Computed values

When HfSeS (space group R-3m) is calculated with hybrid DFT (HSE06), the theoretical Eg is 1.44 eV.
When Sr2CrReO6 double perovskite (space group I4/m, No. 87) is calculated with r2SCAN+rVV10, the magnetic moment is 0.10 μ_B/atom. In the lab, Sr2CrReO6 (I4/m) shows a saturation moment per atom of 0.086 μB (double perovskite, 4.2 K, at 5 T, 76.7% B-site order).
When Li3MgPt2Sb2 (space group I-42d, No. 122) is calculated with DFT (r2SCAN), the theoretical Eg is 0.00 eV.
When Ba(BF4)2 (space group C2/m, No. 12) is calculated with r2SCAN+rVV10, the theoretical Eg is 9.21 eV.
When ZnCN2 (space group Fdd2, No. 43) is calculated with r2SCAN+rVV10, the heat of formation is -0.13 eV per atom.
We ran DD-RSH-CAM on KNa(BF4)2 (space group R32, No. 155) and found that its theoretical DD-RSH-CAM minimum direct gap minus fundamental gap is 0.00 eV.
When Ta2CN (space group R3m, No. 160) is calculated with DFT (r2SCAN), the cell volume per atom is 11.0 Å³ per atom.
We ran DFT (r2SCAN) on CrBeB (space group Pnma, No. 62) (nonmagnetic calculation) and found that its cell volume per atom is 7.9 Å³ per atom.